Calculated properties

* ruthenium monosilicide [Pm-3m], Hf substituting for Ru (HfRu): PBEsol on r2SCAN geometries (remark: not checked against measurements; may not be converged with the cell's size) solution energy of Hf relative to bulk Hf and bulk Ru 2.31 eV
* interstitial N2 in an amorphous In–Ga–Zn oxide with atomic ratio In:Ga:Zn = 1:2:1, mean over sites beside voids: HISS (remark: a learned potential made the glass; not checked against measurements; a lower hop is often missed; one hop doesn't show how mobile it is) lowest single-hop diffusion barrier for N2 (q = 0) 2.21 eV
* In impurity in the bcc-Mo Σ3(110) twist GB, substituting on the most open Mo site, one solute atom per 0.84 nm²: DFT (r2SCAN) (remark: this method missed its lab check) ΔE_seg (bulk Mo substitutional reference, negative = exothermic segregation) -0.05 eV
* monoclinic hafnium oxide [P2_1/c], La-S pair (LaHf–SO), in its lowest form at each charge: DFT (r2SCAN) (remark: not checked against measurements) relaxation volume at charge -1, Fermi level at the top of the valence band 16.6 Å^3, Ω_rel for q = -1 with EF at the conduction-band minimum 15.7 Å^3, biaxial strain coefficient of the formation energy ((001) plane, tensile strain positive) in charge state -1, Fermi energy at the valence-band maximum -538 meV/%, rate of change of formation energy with axial tensile strain, stress applied along [100] only, charge -1, electron chemical potential at the valence band maximum -115 meV/%
* In vacancy close to the In0.5Ga0.5As(110)/Al2O3 interface, 7.0 Å into the In0.5Ga0.5As from interface 2, the lower (110) face of In0.5Ga0.5As against Al2O3, at a site bonded to 4 As: hybrid DFT (HSE06) (remark: one site in one model; one charge is only metastable; the defect moves or rebonds away from this site; this method missed its lab check) ε(+1/0) − E_VBM, a-Al2O3 4.07 eV, trap depth below the conduction band of amorphous Al2O3, +1/0 transition 1.36 eV
* interstitial Si near the interface of Si4O5N2 on Si(001), 1.2 Å into the Si from interface 1, bonded to 1 N + 1 O + 1 Si at charge +2, bonded to 1 N + 3 Si at charge 0: hybrid DFT (HSE06) (remark: one site in one model; this method missed its lab check) defect level (+2/0) above EV of silicon 0.37 eV, distance of the (+2/0) trap level below EC of Si 0.76 eV, ε(+2/0) − E_VBM, a-Si4O5N2 2.86 eV, trap depth below the conduction band of amorphous Si4O5N2, +2/0 transition 3.14 eV
* clean (111) surface of Rh, reaction Cl* + SiMe3* → SiMe3Cl (ligand's removal by a reducing agent's fragment; following SiMe3Cl → SiMe3* + Cl*; the grafted Si is bonded to one Rh of the surface), 0.99 nm² cell: RPBE//r2SCAN+rVV10 (remark: not checked against measurements; its electronic state is in doubt; r2SCAN+rVV10's magnetism here may be an artefact) overall reaction energy, products separated -0.05 eV, energy change of reaction up to the adsorbed products 0.35 eV, desorption energy E_des (gaseous product) -0.40 eV
* the reaction CH3OH* → CH3O* + H* on Si-terminated ZrSi2(021) (axes c < a < b): harmonic transition-state theory on r2SCAN+rVV10//rev-vdW-DF2 (remark: the same calculation in rev-vdW-DF2 missed its lab check on barriers) log10 of the forward rate coefficient in s⁻¹ at 200 °C 10.4, log10 of the forward rate coefficient in s⁻¹ at 300 °C 10.8, log10 of the forward rate coefficient in s⁻¹ at 400 °C 11.2, log10 of the reverse reaction rate per site in s⁻¹ at unit coverages and 300 °C -4.0, log10 of the reactive sticking probability at 300 °C 0.0
* an O vacancy in amorphous Sn-Zn oxide (Sn:Zn = 2:1): hybrid DFT (HSE06) (remark: a learned potential made the glass; probably too shallow; leaves out levels buried in the valence band; some of its traps are shallow in r2SCAN, and may ionise in a larger cell) standard deviation over sites of the occupied Kohn-Sham defect level, charge 0 0.45 eV
* the reaction Ru(Me-amd)2(CO)2* → Ru(CH3NC(CH3)NCH2)(Me-amd)(CO)2* + H* on Al-terminated RuAl(100) precovered with 13.6 H per nm², 1.61 nm² cell, Me-amd: N,N'-dimethylacetamidinate: RPBE//rev-vdW-DF2 (remark: it binds differently on the clean surface) change in transition-state energy from the clean surface, with both energies relative to the gas -1.02 eV
* O-vacancy defect near the interface of an amorphous Hf0.5Zr0.5O2 film on amorphous SiO2, 5.4 Å into the amorphous SiO2 from interface 1, total charge 0, reaction: Si-Si + H2 → Si-H + H-Si: HISS (remark: one path at one site in one model; not checked against measurements) forward activation energy 3.51 eV
* α-cristobalite SiO2(101) with 4.9 NH2 per nm², band of the antisymmetric N-H stretch of weakly hydrogen-bonded NH2 bonded to Si (2 modes per cell) at the reacting site after the step N-H* + HfCl4 → N-HfCl3* + HCl, 1.6 nm² cell: rev-vdW-DF2 (remark: not checked against measurements; one of several forms of this termination; the product may have lower forms) integrated IR absorption intensity per cell, polarised along the surface normal 8.5 km/mol
* bond scission Si3H8* → SiH3SiH2SiH2* + H* on Ni/Si-terminated NiSi(111) bearing 1.9 coadsorbed dimethylaminopropoxide (dmap) per nm², 1.54 nm² cell, dmap: 1-dimethylamino-2-propoxide: harmonic transition-state theory on r2SCAN+rVV10//rev-vdW-DF2 (remark: the same calculation in rev-vdW-DF2 missed its lab check on clean surfaces' barriers; the layer has a lower arrangement that the search missed; getting through the layer probably has a higher barrier; no saddle, as the path falls straight to the products) log10(reaction probability per collision from the gas) at 300 °C, site blocking by the layer ignored -0.3
* (01-12)-oriented InF3 surface, reaction In* + 3 F* + en(g) → In vacancy + InF3(en)(g) (en = ethylenediamine) at a top In atom (originally bonded to 6 F), 1.17 nm² cell: ωB97M-V//r2SCAN+rVV10 (remark: not checked against measurements) overall ΔE per removed atom 2.68 eV
* indium gallium zinc oxide [R3m], O vacancy, ordered model, (1 Ga + 3 In)-coordinated O site, neutral, 1e20 defects/cm³, 300 K, relaxation-time approximation: PBEsol (partly with r2SCAN force constants) + T-matrix and Boltzmann transport (remark: the same calculation in r2SCAN missed its lab check; the real, disordered material conducts heat much less well; a lower structure may have been missed; this charge state may not be the stable one) MFP below which phonons contribute 50% of the lattice thermal conductivity 220 nm
* CHOH on the Al-terminated (110) surface of D0₂₃ ZrAl3: rev-vdW-DF2 minimum bond length from adsorbed-species carbon to surface aluminum 2.03 angstrom, C–H bond length in the adsorbate 1.10 angstrom, C–O bond length in the adsorbate 1.43 angstrom, O–H bond length in the adsorbate 0.98 angstrom
* amorphous In-Zn oxide (In:Zn = 2:1), O atom (of a hydroxyl; neighbours In at 2.11 Å (which has 5 O), In at 2.28 Å (6 O); H at 0.994 Å; 0.99 Å from the defect) at interstitial H (charge +1; as a hydroxyl; nearest metals Zn at 2.5 Å, In at 2.6 Å, In at 2.6 Å, Zn at 2.7 Å and In at 2.8 Å): HSE06 ΔSCF on r2SCAN geometries (remark: a learned potential made the glass; without the cell's charged background, about 0.2 eV higher per unit of positive charge) core-electron binding energy shift ΔCEBE of O 1s from the O mean in the defect-free film 1.18 eV
* Sb6 cluster on Pt(111), unreacted with the surface: r2SCAN+rVV10 (remark: this method missed its lab check; a larger cell may hold a lower, longer shape; the program warned about an electronic state) total energy difference, heaped or upright configuration minus flat-lying configuration 4.80 eV
* bare TiN(100), reaction AlMe2* → AlMe* + Me* (further dissociation; following AlMe3 → AlMe2* + Me*; the grafted Al is bonded to one N of the surface), 1.16 nm² cell: r2SCAN+rVV10 (remark: its electronic state is in doubt; the saddle may be that of another motion) R(Al-C) in the transition-state geometry, bond broken 3.65 angstrom, lower bound on ν_imag at the transition state 109 cm⁻¹
* RuO2 [P42/mnm], interstitial S, under 1 bar each of H2S and H2, if no compound forms: RPBE on rescaled r2SCAN geometries (remark: not checked against measurements; run without spin, though r2SCAN would give the crystal moments) base-10 logarithm of the solid solubility of sulfur at 100 °C in atoms per matrix atom -56.7, base-10 logarithm of the solid solubility of sulfur at 400 °C in atoms per matrix atom -32.9, base-10 logarithm of the solid solubility of sulfur at 800 °C in atoms per matrix atom -21.8
* diamond-cubic germanium [Fd-3m], interstitial O atom (O_i), in the lowest form on its migration path: DFT (r2SCAN) (remark: this method missed its lab check) defect relaxation volume for q = 0 13.8 Å^3
* reaction Cu(hfac)(vtms)* → Cu(hfac)* + vtms* on Cu(111), hfac: hexafluoroacetylacetonate, vtms: vinyltrimethylsilane, SiC5H12: rev-vdW-DF2 (remark: this method missed its lab check; only an estimate, as no saddle converged) activation energy from the adsorbed reactant 0.77 eV, transition-state energy referenced to the vapour-phase reactant -0.44 eV
* SiH2I2* → SiH2I* + I* on Si-terminated RhSi(011) (MnP type, b < a < c) with 8.8 Cl nm⁻² preadsorbed, 1.58 nm² cell: rev-vdW-DF2 (remark: this method missed its lab check on clean surfaces' barriers; a lower path may have been missed; any barrier to entering the layer is left out) transition-state energy referenced to the vapour-phase reactant 0.19 eV
* thermal ALD of MoSi2 on Si-terminated hexagonal MoSi2(10-11) from MoF6, then Si3H8, doses: 10 Pa for 2 s then 100 Pa for 10 s, with 5 s purges: a mean-field microkinetic model on optB88-vdW//rev-vdW-DF2 (worse than guessing on published processes) (remark: this model missed its lab check; some by-products' volatility is assumed; saturation is unsure, as dense layers rebuild the surface; self-limited growth; the amount may depend on the film's assumed reach) net Mo deposition per ALD cycle at 200 °C 9.2 atoms/nm², net Si deposition per ALD cycle at 200 °C 18 atoms/nm², net Mo deposition per ALD cycle at 300 °C 13 atoms/nm², net Si deposition per ALD cycle at 300 °C 26 atoms/nm², net Mo deposition per ALD cycle at 400 °C 15 atoms/nm², net Si deposition per ALD cycle at 400 °C 30 atoms/nm²